DFT results

| formula | symmetry | functional | result |
|---|---|---|---|
| Zr4CuAg | P4/mmm, No. 123 | r2SCAN | field gradient Vzz (Cu) -3.33 ×10²¹ V/m²; field gradient's asymmetry (Cu) 0.00; quadrupole coupling size (Cu) 17.7 MHz; highest NQR line (Cu) 8.85 MHz; field gradient Vzz (Ag) -4.75 ×10²¹ V/m²; field gradient's asymmetry (Ag) 0.00 |
| Ag5Br4Cl2 | C2/m, No. 12 | r2SCAN+rVV10 | field gradient Vzz (Cl) -5.09 ×10²¹ V/m²; field gradient's asymmetry (Cl) 0.90; quadrupole coupling size (Cl) 10.1 MHz; highest NQR line (Cl) 5.67 MHz |
| BaRhGa6 | P4/mmm, No. 123 | r2SCAN | field gradient Vzz (Ba) 3.78 ×10²¹ V/m²; field gradient's asymmetry (Ba) 0.00; quadrupole coupling size (Ba) 21.6 MHz; highest NQR line (Ba) 10.8 MHz; field gradient Vzz (Rh) -0.15 ×10²¹ V/m²; field gradient's asymmetry (Rh) 0.00 |
| AgTi4Se8 | F-43m | r2SCAN | field gradient Vzz (Ag) 0.24 ×10²¹ V/m²; field gradient's asymmetry (Ag) 0.00; field gradient Vzz (Ti) 1.50 ×10²¹ V/m²; field gradient's asymmetry (Ti) 0.43; quadrupole coupling size (Ti) 8.96 MHz; highest NQR line (Ti) 1.88 MHz |
| BaGa2Sn3 | P6/mmm, No. 191 | r2SCAN | field gradient Vzz (Ba) 1.89 ×10²¹ V/m²; field gradient's asymmetry (Ba) 0.00; quadrupole coupling size (Ba) 10.8 MHz; highest NQR line (Ba) 5.39 MHz; field gradient Vzz (Ga) -1.46 ×10²¹ V/m²; field gradient's asymmetry (Ga) 0.00 |
| Ba5Ag2In | I4/mcm, No. 140 | r2SCAN | field gradient Vzz (Ag) 6.33 ×10²¹ V/m²; field gradient's asymmetry (Ag) 0.92; field gradient Vzz (In) 1.31 ×10²¹ V/m²; field gradient's asymmetry (In) 0.00; quadrupole coupling size (In) 24.5 MHz; highest NQR line (In) 4.09 MHz |
| LiAl2(OH)6Br layered double hydroxide | - | r2SCAN+rVV10 | field gradient Vzz (H) 4.04 ×10²¹ V/m²; field gradient's asymmetry (H) 0.05; quadrupole coupling size (H) 0.279 MHz; highest NQR line (H) 0.213 MHz; field gradient Vzz (Br) -0.29 ×10²¹ V/m²; field gradient's asymmetry (Br) 0.00 |
| Y4Rh3Zn | Pmmm, No. 47 | r2SCAN | field gradient Vzz (Zn) -2.57 ×10²¹ V/m²; field gradient's asymmetry (Zn) 0.09; quadrupole coupling size (Zn) 7.57 MHz; highest NQR line (Zn) 2.27 MHz |
| Li2AgNpS4 | P2/m, No. 10 | r2SCAN | field gradient Vzz (Ag) -1.29 ×10²¹ V/m²; field gradient's asymmetry (Ag) 0.01 |
| C15H17Cl2NO2 | P-1, No. 2 | r2SCAN+rVV10 | field gradient Vzz (N) -10.9 ×10²¹ V/m²; field gradient's asymmetry (N) 0.05; quadrupole coupling size (N) 5.38 MHz; highest NQR line (N) 4.11 MHz |
| CuScSnSe3 | C2/m | r2SCAN | field gradient Vzz (Cu) -1.30 ×10²¹ V/m²; field gradient's asymmetry (Cu) 0.99; quadrupole coupling size (Cu) 6.89 MHz; highest NQR line (Cu) 3.97 MHz; field gradient Vzz (Sc) 1.03 ×10²¹ V/m²; field gradient's asymmetry (Sc) 0.47 |
| Ni2AsTe | P-6m2, No. 187 | r2SCAN | field gradient Vzz (Ni) -1.69 ×10²¹ V/m²; field gradient's asymmetry (Ni) 0.00; quadrupole coupling size (Ni) 6.64 MHz; highest NQR line (Ni) 3.32 MHz; field gradient Vzz (As) 6.99 ×10²¹ V/m²; field gradient's asymmetry (As) 0.00 |